Computed values

Formula; Space group; Case; Theory; Work function φ [eV]
Ti3C2O2(0001) surface; R-3m; -; r2SCAN+rVV10; 5.94
Rh2PdGa4; P4/mmm; (101) surface; r2SCAN+rVV10; 4.63
ScTi2GeN2(10-14) surface; R-3m; -; r2SCAN; 3.32
YPt2Sn; P63/mmc; (10-13) surface; r2SCAN; 3.86
LiNiSb(210) surface; F-43m; NSP calculation; r2SCAN+rVV10; 4.06
YOs3Be2Al6(0001) surface; P6/mmm; -; r2SCAN; 3.70
V5Mn4Fe2(11-20) surface; R-3m; -; r2SCAN; 4.53
La4GeN2(130) surface; Cmcm; -; r2SCAN; 2.55
KPtGa4Ge2; P4/mmm; (101) surface; r2SCAN+rVV10; 3.16
YSc2O4(130) surface; Cmcm; -; r2SCAN; 2.64
ZrVZn4(100) surface; F-43m; -; r2SCAN; 4.21
La2BC; C2/m; (100) surface; r2SCAN; 2.80